First-principles data

AgBiSeF2 (space group Cmcm, No. 63) by r2SCAN shifted to the HSE06 gap → refractive index along the a axis at 589 nm 2.53, b-axis refractive index at 589 nm 2.56, real part of the refractive index for E ∥ c at 589 nm 2.23
TlCo2PaO6 (space group Cmcm, No. 63) by r2SCAN+U shifted to the HSE06 gap → refractive index along the a axis at 589 nm 2.18, b-axis refractive index at 589 nm 2.35, real part of the refractive index for E ∥ c at 589 nm 1.97
Ra3SrTe4 (space group Cmmm) by r2SCAN shifted to the HSE06 gap + SOC → refractive index along the a axis at 589 nm 2.51, b-axis refractive index at 589 nm 2.51, real part of the refractive index for E ∥ c at 589 nm 2.50
C20H30N4O10 (space group P-1, No. 2) by r2SCAN+rVV10 shifted to the HSE06 gap → refractive index at 589 nm nearly normal to the bc plane 1.54, principal refractive index at 589 nm (axis inclined 12° to c) 1.70, refractive index n at 18° from [010] (λ = 589 nm) 1.82
Rb2ThI2Cl4 (space group I4/mmm, No. 139) by r2SCAN shifted to the HSE06 gap + SOC → n_⊥c (λ = 589 nm) 1.80, real part of the refractive index for E ∥ c at 589 nm 1.87
CeAl(BO3)2 (space group R-3, No. 148) by r2SCAN+U shifted to the HSE06 gap → n_⊥c (λ = 589 nm) 1.75, real part of the refractive index for E ∥ c at 589 nm 1.70
Cs2Re2S5 (space group R-3c) by r2SCAN+rVV10 shifted to the HSE06 gap → n_⊥c (λ = 589 nm) 2.74, real part of the refractive index for E ∥ c at 589 nm 2.66
ZnCl2 (space group Pna21) by r2SCAN+rVV10 shifted to the HSE06 gap → refractive index along the a axis at 589 nm 1.77, b-axis refractive index at 589 nm 1.77, real part of the refractive index for E ∥ c at 589 nm 1.78 [experimental value: ZnCl2 (phase not stated): refractive index 1.713 (single crystal, at 589 nm, along c, 298 K); ZnCl2 (α, I-42d): refractive index 1.687 (at 589 nm, in the basal plane)]
C7H7Cl5Ru (space group P-1) by r2SCAN+rVV10 shifted to the HSE06 gap → refractive index n at 45° from [010] (λ = 589 nm) 1.83, principal refractive index at 589 nm (42° from a) 1.88, principal refractive index at 589 nm (53° from a) 1.96
HgAlTeI (space group P3m1, No. 156) by r2SCAN+rVV10 shifted to the HSE06 gap → n_⊥c (λ = 589 nm) 2.66, real part of the refractive index for E ∥ c at 589 nm 2.78
K2CeCuF8 (space group P-1, No. 2) by r2SCAN shifted to the HSE06 gap → principal refractive index at 589 nm (38° from a) 1.51, refractive index n at 41° from [010] (λ = 589 nm) 1.57, refractive index at 589 nm approximately along c* 1.64
potassium fluorotantalate (space group Pnma, No. 62) by r2SCAN shifted to the HSE06 gap → refractive index along the a axis at 589 nm 1.46, b-axis refractive index at 589 nm 1.47, real part of the refractive index for E ∥ c at 589 nm 1.46 [experimental value: K2TaF7 (P21/c): refractive index 1.414 (single crystal, at 589 nm, least principal value)]
C10H13ClN4O5S2 (space group P-1, No. 2) by r2SCAN+rVV10 shifted to the HSE06 gap → principal refractive index at 589 nm (29° from a) 1.59, refractive index at 589 nm approximately along c* 1.85, refractive index n at 45° from [010] (λ = 589 nm) 1.95
KCrH4 (space group P-1, No. 2) by r2SCAN shifted to the HSE06 gap → refractive index n at 27° from [010] (λ = 589 nm) 1.73, principal refractive index at 589 nm (axis inclined 52° to c) 1.83, principal refractive index at 589 nm (7° from a) 2.00
CsZnNpS3 (space group Cmcm, No. 63) by r2SCAN+rVV10 shifted to the HSE06 gap → refractive index along the a axis at 589 nm 2.66, b-axis refractive index at 589 nm 2.22, real part of the refractive index for E ∥ c at 589 nm 2.48
Ca5V3O13 (space group P63/m, No. 176) by r2SCAN shifted to the HSE06 gap → n_⊥c (λ = 589 nm) 1.93, real part of the refractive index for E ∥ c at 589 nm 1.90
Cs2TiSeS2 (space group Cmcm, No. 63) by r2SCAN+rVV10 shifted to the HSE06 gap → refractive index along the a axis at 589 nm 2.29, b-axis refractive index at 589 nm 2.47, real part of the refractive index for E ∥ c at 589 nm 3.13
CsKFe2S4 (space group C2, No. 5) by r2SCAN+rVV10 shifted to the HSE06 gap → b-axis refractive index at 589 nm 2.26, refractive index at 589 nm nearly normal to the bc plane 2.32, principal refractive index at 589 nm (axis inclined 3° to c) 2.66
Li2MgHfSe4 (space group P2/m, No. 10) by r2SCAN shifted to the HSE06 gap → b-axis refractive index at 589 nm 2.56, principal refractive index at 589 nm (axis inclined 37° to c) 2.70, principal refractive index at 589 nm (18° from a) 2.95
BaRuVO6 (space group P312, No. 149) by r2SCAN shifted to the HSE06 gap → n_⊥c (λ = 589 nm) 2.90, real part of the refractive index for E ∥ c at 589 nm 2.30
C18H13Cl2NO2 (space group P-1, No. 2) by r2SCAN+rVV10 shifted to the HSE06 gap → refractive index at 589 nm nearly normal to the bc plane 1.64, refractive index n at 15° from [010] (λ = 589 nm) 1.97, principal refractive index at 589 nm (axis inclined 33° to c) 2.09
RbAuH3 (space group I4/mmm, No. 139) by r2SCAN shifted to the HSE06 gap → n_⊥c (λ = 589 nm) 2.45, real part of the refractive index for E ∥ c at 589 nm 2.12
C4H8BF4N5 (space group P-1) by r2SCAN+rVV10 shifted to the HSE06 gap → refractive index n at 48° from [010] (λ = 589 nm) 1.42, principal refractive index at 589 nm (axis inclined 15° to c) 1.64, principal refractive index at 589 nm (32° from a) 1.79
(NH4)2Fe(SO4)2·6H2O (space group P21/c, No. 14) by r2SCAN+U+rVV10 shifted to the HSE06 gap → refractive index at 589 nm nearly normal to the bc plane 1.53, b-axis refractive index at 589 nm 1.54, principal refractive index at 589 nm (axis inclined 5° to c) 1.55 [experimental value: refractive index 1.4915 (monoclinic)]
Rb2YScSe4 (space group P2/m, No. 10) by r2SCAN+rVV10 shifted to the HSE06 gap → refractive index n for 589 nm light polarised normal to (001) 2.37, refractive index along the a axis at 589 nm 2.56, b-axis refractive index at 589 nm 2.56
SrSb2Te4 (space group Cmcm, No. 63) by r2SCAN+rVV10 shifted to the HSE06 gap → refractive index along the a axis at 589 nm 4.24, b-axis refractive index at 589 nm 4.40, real part of the refractive index for E ∥ c at 589 nm 6.37
manganese dioxide (space group R-3m, No. 166) by r2SCAN+U+rVV10 shifted to the HSE06 gap → n_⊥c (λ = 589 nm) 2.80, real part of the refractive index for E ∥ c at 589 nm 2.22 [experimental value: MnO2 (phase not stated): refractive index 2.25 (at 589 nm)]
MnV(PO4)2F2 (space group P-1, No. 2) by r2SCAN+U shifted to the HSE06 gap → refractive index n at 41° from [010] (λ = 589 nm) 2.03, principal refractive index at 589 nm (axis inclined 50° to c) 2.33, principal refractive index at 589 nm (30° from a) 2.52
NaTbSi2O6 (space group P-1, No. 2) by r2SCAN shifted to the HSE06 gap → refractive index n at 35° from [010] (λ = 589 nm) 1.59, principal refractive index at 589 nm (axis inclined 7° to c) 1.60, refractive index at 589 nm nearly normal to the bc plane 1.61
Na2CoAgH6 (space group P-3m1, No. 164) by r2SCAN shifted to the HSE06 gap → n_⊥c (λ = 589 nm) 1.89, real part of the refractive index for E ∥ c at 589 nm 2.30
ScHBr2 (space group P63/mmc, No. 194) by r2SCAN+rVV10 shifted to the HSE06 gap → n_⊥c (λ = 589 nm) 2.41, real part of the refractive index for E ∥ c at 589 nm 2.25
LiPTeO5 (space group P-1) by r2SCAN shifted to the HSE06 gap → principal refractive index at 589 nm (36° from a) 1.77, refractive index n at 17° from [010] (λ = 589 nm) 1.92, principal refractive index at 589 nm (axis inclined 63° to c) 1.93